DFT results

When BaYLiTe3 in P21/m, No. 11 is calculated with DFT-LDA (remark: doubtful: it includes the strain energy of another functional's geometry), the energy of formation is -1.54 eV per atom.
We ran HSE06 hybrid DFT on tetragonal AgInSe2 (+0.5% (110) biaxial strain) and found that its lattice constant a is 6.166 Å, its lattice constant c is 11.96 Å, its density is 5.562 g/cm³, its mean distance to the nearest neighbour is 2.624 Å, its shortest distance from Ag to its first shell of neighbours is 2.678 Å and its longest distance from Ag to its first shell of neighbours is 2.681 Å. Measurements on unstrained AgInSe2 (chalcopyrite, I-42d) find a = 6.102, c = 11.69 Å (298 K) and a density of 5.81 g/cm³ (X-ray).
When TiTa7 in P4/mmm (-1% uniaxial strain along [001]) is calculated with MACE-MPA-0 (machine-learned potential), the volume is 18.1 Å³ per atom.
When CoNiCu4Al4 in Cm (at 1.5 GPa) is calculated with r2SCAN meta-GGA, the lattice constant a is 11.54 Å, the lattice constant b is 3.997 Å, the lattice constant c is 6.638 Å, the density is 6.219 g/cm³, the mean distance to the nearest neighbour is 2.393 Å and the shortest distance from Al to its first shell of neighbours is 2.287 Å.
We ran r2SCAN meta-GGA on Fe4Pt5Ni in P4/mmm, No. 123 and found that its net moment is 1.54 μB per atom.
We ran PBEsol+SOC on NbZrN2 in P-6m2 (remark: doubtful: it includes the strain energy of another functional's geometry) and found that its energy of formation is -1.57 eV per atom.
We ran HSE06 hybrid DFT on WGe2 in I4/mmm, No. 139 (-2.4% (110) biaxial strain) and found that its computed band gap is 0.00 eV.
When In2Al5P5Sb2 in R3m (on the lattice of In2Al5P5As2) is calculated with r2SCAN meta-GGA, the mean distance to the nearest neighbour is 2.405 Å and the mean distance from the Sb site to its 4 nearest neighbours is 2.541 Å.
When Zr3Pt4As4 in I-42m, No. 121 (in the unit cell of Zr3Pt4Sb4) is calculated with r²SCAN+D3(BJ), the computed smallest direct gap is 0.401 eV.
We ran DFT (PBEsol) on In3TiSn2O6 in C2/m, No. 12 (C2/m chemical order, 67% hetero-pairs) and found that its density of states within about 0.4 eV of the Fermi level is 0.246 states/eV per atom and its largest spin moment on one atom is 0.510 μB.
We ran DFT (PBEsol) on Ti3Mo in Imma, No. 74 and found that its volume is 15.9 Å³ per atom.
When SrAg2Ga3 in P6/mmm, No. 191 is calculated with PET-OMat-S (machine-learned potential), the lowest optical phonon at the zone centre (negative if imaginary) is 14.72 cm⁻¹.